Computed values

a freestanding HfO<sub>2</sub> thin film with (111) orientation and 2 cation layers derived from the R3 bulk structure (indexed on a 5.1 × 5.1 × 5.1 Å cell, bare, faces named by its polarization as cut) was studied in r²SCAN+rVV10 (remark: not checked against measurements; the film left that phase as it relaxed, and what it became depends on the search), where its excess stress per face along the cell's 7.13 Å edge (positive if tensile) equals 5.83 N/m, its excess stress per face perpendicular to the cell's 7.13 Å edge (positive if tensile) equals 5.81 N/m and its magnitude of the shear excess stress per face along the cell's 7.13 Å edge equals 0.01 N/m.